CoNiPt (Cmcm)
functional: r²SCAN
magnetization M: 1.1 μB/atom

CaOs3B2 (P6/mmm)
functional: Meep, on r2SCAN
contrast for dense lines and spaces on the mask: 96.0 %
best focus (BF) difference between two pitches on the photomask: 5.7 nm

AuBa2Bi (Fm-3m), carriers: holes
functional: PBEsol, with HSE06's band energies
hole mobility μ_h along the most favorable axis, calculated with full matrix elements: 320 cm2/V·s
hole weighted mobility μ_w (mobility × DOS mass^(3/2)): 240 cm2/V·s
momentum scattering time of holes: 37 fs
p-type Seebeck coefficient magnitude predicted by that model for 10¹⁸ carriers/cm³: 430 μV/K
percentage of hole resistivity due to acoustic phonon scattering (rounded to the nearest 5%): 10 %
HSE06 valence-band density-of-states mass: 0.83 mₑ

ScInN2 (R-3m)
functional: HSE
theoretical E_g (direct): 3.75 eV
theoretical E_g (with SOC): 3.07 eV

Sr2Pr3As4Br (P63/mmc), temperature: 300
functional: Boltzmann equation in r2SCAN+rVV10
remark: without scattering by electrons
average lattice thermal conductivity at room temperature from the Boltzmann transport equation with r2SCAN: 3.38 W m⁻¹ K⁻¹
minimum over directions of the lattice thermal conductivity (LTC) at room temperature using r²SCAN with a dispersion correction: 1.33 W m⁻¹ K⁻¹
maximum-to-minimum directional phonon thermal conductivity ratio at room temperature from vdW-corrected r²SCAN: 3.3

C54 niobium disilicide (Fddd), (001) slab
functional: r²SCAN
specific surface energy: 2.3 J/m^2

Cu4Mn13Al11Te32 (P-4)
functional: a learned potential, at 300 K with vibrations, on a structure that the potential relaxed and DFT didn't
finite-temperature volume V at room temperature (MLIP, vibrations included): 30.43 Å³ per atom

Br3CdITeZn2 (P3m1)
functional: r²SCAN
shear modulus: 7 GPa
modulus of elasticity in tension: 19 GPa

PbBi6O12 (P-1)
functional: r²SCAN
formation energy from the elements: -1.2 eV atom⁻¹

Ag6BiLi9Na3Sb5 (P-4m2)
functional: r²SCAN
magnetization M: 0.0 μB/atom

CrLi2O4V (P2/m)
functional: derived from harmonic phonons (r2SCAN+U, with PBEsol+U's Born charges)
r2SCAN+U lattice heat capacity per unit volume at 298 K in the harmonic approximation: 3.49 MJ/(m³·K)

CsF9NaO2Y3 (P1)
functional: r2SCAN+rVV10
V/N: 15 Å³ per atom